Calculated properties

MACE-MPA-0 (machine-learned potential) predicts that trigonal InScN2 (space group P3m1) has a formation energy per atom of -0.84 eV per atom.
optB88-vdW predicts that monoclinic In5Al2GaTe8 (space group C2) (remark: doubtful: it includes the strain energy of another functional's geometry) has a formation energy per atom of -0.44 eV per atom.
r2SCAN predicts that hexagonal MoReSe4 (space group P-6m2) (remark: doubtful: it includes the strain energy of another functional's geometry) has a formation energy per atom of -0.42 eV per atom.
MACE-MPA-0 (machine-learned potential) gives monoclinic TiZrO4 (space group Pc) a formation energy per atom of -3.34 eV per atom. Experimentally, TiZrO4 (Pbcn) has a formation enthalpy of -2024.1 kJ/mol (298 K).
MACE-MPA-0 (machine-learned potential) predicts that tetragonal PbAu2O4 (space group I41/a) has a formation energy per atom of -0.64 eV per atom.
rev-vdW-DF2 predicts that monoclinic B6N5Sb (space group Cm) has a formation energy per atom of -0.71 eV per atom.
rSCAN gives orthorhombic Pb2HfTiO6 (space group Amm2) (remark: doubtful: it includes the strain energy of another functional's geometry) a formation energy per atom of -2.74 eV per atom.
PBEsol predicts that rhombohedral Cu2GeSiO6 (space group R3) has a formation energy per atom of -1.51 eV per atom.
LDA gives Hf3AlC2 MAX phase (space group P63/mmc) (remark: doubtful: it includes the strain energy of another functional's geometry) a formation energy per atom of -0.85 eV per atom.
PBEsol predicts that hexagonal BaAs2 (space group P6/mmm) has a formation energy per atom of -0.77 eV per atom.
rev-vdW-DF2 predicts that Sn4SSe3 (space group Pm) has a formation energy per atom of -0.50 eV per atom.
r2SCAN predicts that rhombohedral CdIn4As4Se (space group R3m) has a formation energy per atom of -0.46 eV per atom.